Q: What does HSE06+D3 give for Zn(OH)Cl (space group P6$_3$mc) (remark: with a line 92% as strong at 768 cm⁻¹)?
A: The HSE06 frequency of the most intense IR mode is 3744 1/cm.